{"formula": "LaRuGe₃", "sg": "I4mm", "xc": "r2SCAN", "calculated band-gap energy [eV]": 0.0}
{"formula": "Mg2Al2Se5", "sg": "P-3m1", "case": "sheet, 2 layers", "xc": "rev-vdW-DF2", "electron affinity (EA) [eV]": 3.9}
{"formula": "Ir₃Co₄ (112̄0) surface", "sg": "R3̄m", "case": "d_slab = 3.9 Å", "xc": "LDA", "work function Φ [eV]": 4.4}
{"formula": "ilmenite-type nickel titanium oxide", "case": "Bi replacing Ti (BiTi), 1 out of 8", "xc": "r2SCAN", "remark": "not the ground state", "cell length a [Å]": 5.093, "length of lattice vector c [Å]": 13.74, "average nearest-neighbor distance at the 6-coordinate dopant site [Å]": 2.233, "change in average atomic volume [%]": 2.875}